DFT results

According to rVV10, Cl_Se (site 2 of 3) in Pd₃NiSe₈ (space group C2/m, no. 12) (substituted fraction x = 1/24) has an energy of substitution of -0.5 eV.
At the rVV10 level, Cr substituting for Hf in HfSe3 (space group P21/m) (1 in 8) shows an energy of substitution of 3.4 eV.